DFT results

r2SCAN-L run on InBi [I4/m] finished: density of states within about 0.2 eV of the Fermi level = 0.524 states/eV per atom
r2SCAN-L run on CoNi4 [R-3m], +2.4% uniaxial strain along [0001] finished: density of states within about 0.2 eV of the Fermi level = 1.208 states/eV per atom, spin polarisation near the Fermi level = -74.37 %, largest spin moment on one atom = 1.751 μB
BLYP run on V4N3 [I4/mmm], on the lattice of Nb4N3 finished: density of states within about 0.2 eV of the Fermi level = 1.007 states/eV per atom
PBEsol+SOC run on tetragonal AlBi2LaO6 [P4/mmm] finished: density of states within about 0.2 eV of the Fermi level = 0.148 states/eV per atom
PBEsol run on monoclinic Ge3Se4 [C2/m], +0.8% biaxial strain in the (010) plane finished: density of states within about 0.2 eV of the Fermi level = 0.338 states/eV per atom, energy relative to the unstrained cell = 0.622 meV/atom, mean in-plane stress, positive in tension = 0.760 GPa
r2SCAN run on orthorhombic Bi3Cs4Tl [Pmm2] finished: density of states within about 0.2 eV of the Fermi level = 0.262 states/eV per atom
PBEsol run on Fe5Cu2Ni [R-3m], on the lattice of Ru5Cu2Ni finished: density of states within about 0.2 eV of the Fermi level = 1.278 states/eV per atom, spin polarisation near the Fermi level = -73.40 %, largest spin moment on one atom = 2.815 μB
LDA run on Zn5Al2 [I4/mmm], at 2.5 GPa finished: density of states within about 0.2 eV of the Fermi level = 0.263 states/eV per atom
LDA run on hexagonal Ag3Ni2Y3 [P-62m], +1% biaxial strain in the (0001) plane (remark: doubtful: the average over energy may be far from the value at the Fermi level itself, and can even change the other way) finished: density of states within about 0.2 eV of the Fermi level = 0.730 states/eV per atom
HSE06 run on tetragonal GaGeMn6 [P4/mmm], +2% biaxial strain in the (100) plane, other dimensions held finished: density of states within about 0.2 eV of the Fermi level = 0.346 states/eV per atom, spin polarisation near the Fermi level = 14.94 %, largest spin moment on one atom = 4.574 μB, energy relative to the unstrained cell = 6.547 meV/atom, mean in-plane stress, positive in tension = 3.003 GPa
rSCAN run on WVSe4 [Cmm2], on the lattice of WMoSe4 finished: density of states within about 0.2 eV of the Fermi level = 0.492 states/eV per atom
r2SCAN+rVV10 run on MnCoS2 [P-4m2] finished: density of states within about 0.2 eV of the Fermi level = 0.586 states/eV per atom, mean Fermi velocity = 2.391 10⁵ m/s
HSE12s run on tetragonal Ag3TiZr2 [P4/mmm], on the lattice of Zr2TiZn3 finished: density of states within about 0.2 eV of the Fermi level = 0.429 states/eV per atom, spin polarisation near the Fermi level = -14.37 %, largest spin moment on one atom = 1.186 μB
vdW-DF-cx run on monoclinic InPbS3 [C2/m] finished: density of states within about 0.2 eV of the Fermi level = 0.118 states/eV per atom
vdW-DF-cx run on tetragonal AuPt3Y2 [P4mm] (remark: doubtful) finished: density of states within about 0.2 eV of the Fermi level = 0.429 states/eV per atom
PBEsol run on rutile-type O2W, +1% biaxial strain in the (100) plane finished: density of states within about 0.2 eV of the Fermi level = 0.307 states/eV per atom, energy relative to the unstrained cell = 2.368 meV/atom, mean in-plane stress, positive in tension = 3.638 GPa
r2SCAN run on inverse Heusler FeGaTi2, +1.2% uniaxial strain along [111] finished: density of states within about 0.2 eV of the Fermi level = 1.625 states/eV per atom, mean Fermi velocity = 1.504 10⁵ m/s, energy relative to the unstrained cell = 0.469 meV/atom, uniaxial stress, positive in tension = 1.184 GPa
PBEsol run on L12 Rh3V, +0.8% biaxial strain in the (111) plane finished: density of states within about 0.2 eV of the Fermi level = 0.600 states/eV per atom, mean Fermi velocity = 4.825 10⁵ m/s, energy relative to the unstrained cell = 3.266 meV/atom, mean in-plane stress, positive in tension = 4.964 GPa
r2SCAN run on orthorhombic CoInNiSb [Pmma] finished: density of states within about 0.2 eV of the Fermi level = 0.545 states/eV per atom, spin polarisation near the Fermi level = -24.65 %, largest spin moment on one atom = 1.164 μB
PBEsol run on cubic InPd [Pm-3m] finished: density of states within about 0.2 eV of the Fermi level = 0.345 states/eV per atom, mean Fermi velocity = 10.05 10⁵ m/s, shear modulus (Hill average) = 33.46 GPa, Young's modulus (Hill average) = 92.84 GPa, elastic constant C11 = 157.2 GPa, elastic constant C12 = 127.3 GPa
HSE06 run on monoclinic ordered Pd4Te0.5Se0.5 [C2], +1% biaxial strain in the (001) plane finished: density of states within about 0.2 eV of the Fermi level = 0.468 states/eV per atom
r2SCAN run on A15 Mo3Sn finished: density of states within about 0.2 eV of the Fermi level = 0.556 states/eV per atom, shear modulus (Hill average) = 111.9 GPa, Young's modulus (Hill average) = 289.0 GPa, elastic constant C11 = 423.2 GPa, elastic constant C12 = 135.1 GPa, elastic constant C44 = 94.42 GPa
PBEsol run on rhombohedral CSbZr6 [R-3] finished: density of states within about 0.2 eV of the Fermi level = 0.777 states/eV per atom
LDA run on rhombohedral S2Ta [R-3m], at 4 GPa finished: density of states within about 0.2 eV of the Fermi level = 0.447 states/eV per atom, mean Fermi velocity = 5.816 10⁵ m/s